KGa(SeO3)2 [Pnma], at 600 K
functional: r2SCAN
median speed of heat-carrying phonons along the highest-κ direction: 2.1 km/s
τ_median of heat carriers along the axis of largest κ: 1.7 ps